DFT results

[DFT-r2SCAN] orthorhombic La2Rh4ZnGe3 (C222, no. 21), Ge-site As (As_Ge) (4-fold site), 1 in 9: unit cell dimension a = 6.040 angstrom, lattice constant b = 6.043 angstrom, cell length c = 10.14 angstrom, avg. dopant–NN distance (4 neighbors) = 2.512 angstrom, atomic volume change ΔΩ/Ω_0 = -0.091 %
[DFT-HSE06] tetragonal LaIr4B4 (P4_2/n, no. 86): DOS within ~0.4 eV of E_F = 0.225 states/eV per atom
[rVV10] orthorhombic TlOCl (Pmmn, no. 59): mean atomic volume = 21.6 Å3/atom
[WC] AlGaSeSTe (Cc): formation energy per atom = -0.64 eV atom⁻¹